Calculated properties

Within r²SCAN+rVV10, a surface Hf atom (bonded to 6 O, and to N of the adsorbate; 1.4 Å below the adsorbate-free surface's top heavy atom) beside intact adsorbed Sn(NMe2)4 on amorphous HfO2 with 6.7 OH per nm² (coverage 0.84 per nm²) (remark: one small patch, and a learned potential made the glass; at best metastable, as a reacted form is lower; a bond of the surface opens) is found to have a smallest bond length d(Hf–O) of 2.05 Å, a largest bonded Hf–O distance of 2.26 Å and a Hf(surface)-N(adsorbate) bond distance of 2.39 Å.